W<sub>6</sub>FeNi [Pm-3]
functional: DFT (r2SCAN)
D(E) averaged from about 0.2 eV below to about 0.2 eV above E<sub>F</sub>: 0.758 states/eV per atom
spin polarisation in the vicinity of the Fermi level: 2.05 %
maximum local spin moment: 2.545 Bohr magnetons

B<sub>2</sub>NAs [P-6m2], with the lattice vectors of B<sub>2</sub>NP
functional: vdW-DF-C09
D(E) averaged from about 0.2 eV below to about 0.2 eV above E<sub>F</sub>: 0.013 states/eV per atom

NbWTe4 [P-6m2], +3% uniaxial strain along [1-100]
functional: rev-vdW-DF2
D(E) averaged from about 0.2 eV below to about 0.2 eV above E<sub>F</sub>: 0.568 states/eV per atom
ΔE vs. the undeformed cell: 6.955 meV atom⁻¹
uniaxial stress (tension positive): 2.938 GPa

TiMoN<sub>2</sub> [P-6m2], at a pressure of 4 GPa
functional: DFT (r2SCAN)
D(E) averaged from about 0.2 eV below to about 0.2 eV above E<sub>F</sub>: 0.546 states/eV per atom
Fermi velocity averaged over the Fermi surface: 2.466 10⁵ m/s

ZrWS<sub>4</sub> [P-6m2], +2% isotropic strain within the (0001) plane
functional: GFN1-xTB (tight binding)
remark: doubtful: it relaxed to a cell whose proportions differ from the given one's by over 8%
D(E) averaged from about 0.2 eV below to about 0.2 eV above E<sub>F</sub>: 0.199 states/eV per atom
ΔE vs. the undeformed cell: 8.874 meV atom⁻¹
average in-plane normal stress (+ tensile, − compressive): 3.640 GPa

AgPdCuBi [P3m1]
functional: DFT (r2SCAN)
D(E) averaged from about 0.2 eV below to about 0.2 eV above E<sub>F</sub>: 0.360 states/eV per atom
Fermi velocity averaged over the Fermi surface: 7.964 10⁵ m/s

ZrTiN [Pmn21]
functional: LAK
D(E) averaged from about 0.2 eV below to about 0.2 eV above E<sub>F</sub>: 0.431 states/eV per atom

AuSbH<sub>4</sub> [Cmmm], at a pressure of 4.5 GPa
functional: DFT (r2SCAN)
D(E) averaged from about 0.2 eV below to about 0.2 eV above E<sub>F</sub>: 0.174 states/eV per atom

PdCoSe<sub>2</sub> [R-3m], -2.4% isotropic strain within the (0001) plane
functional: DFT (PBE)
D(E) averaged from about 0.2 eV below to about 0.2 eV above E<sub>F</sub>: 0.834 states/eV per atom
Fermi velocity averaged over the Fermi surface: 2.577 10⁵ m/s
ΔE vs. the undeformed cell: 7.468 meV atom⁻¹
average in-plane normal stress (+ tensile, − compressive): -2.745 GPa

WS (tungsten monosulfide) [P-6m2]
functional: MS2
D(E) averaged from about 0.2 eV below to about 0.2 eV above E<sub>F</sub>: 0.856 states/eV per atom
Fermi velocity averaged over the Fermi surface: 5.973 10⁵ m/s

GaIn<sub>2</sub>BSb<sub>4</sub> [Pm]
functional: DFT (PBEsol)
D(E) averaged from about 0.2 eV below to about 0.2 eV above E<sub>F</sub>: 0.145 states/eV per atom

ZrNb<sub>2</sub>RuSi<sub>4</sub> [Pm]
functional: optB88-vdW
D(E) averaged from about 0.2 eV below to about 0.2 eV above E<sub>F</sub>: 0.598 states/eV per atom

SnCdSSe [Pm], -1.5% isotropic strain within the (001) plane
functional: optB88-vdW
D(E) averaged from about 0.2 eV below to about 0.2 eV above E<sub>F</sub>: 0.101 states/eV per atom

Nb<sub>3</sub>TaN<sub>4</sub> [Pm-3m]
functional: DFT (r2SCAN)
remark: doubtful
D(E) averaged from about 0.2 eV below to about 0.2 eV above E<sub>F</sub>: 0.413 states/eV per atom

Ru<sub>3</sub>Co [P-6m2], -1% isotropic strain within the (0001) plane
functional: DFT (LDA)
D(E) averaged from about 0.2 eV below to about 0.2 eV above E<sub>F</sub>: 1.192 states/eV per atom
Fermi velocity averaged over the Fermi surface: 3.690 10⁵ m/s

MgCu6Zn [P4/mmm], -1.6% biaxial strain in the (110) plane
functional: PBEsol+D3
D(E) averaged from about 0.2 eV below to about 0.2 eV above E<sub>F</sub>: 0.292 states/eV per atom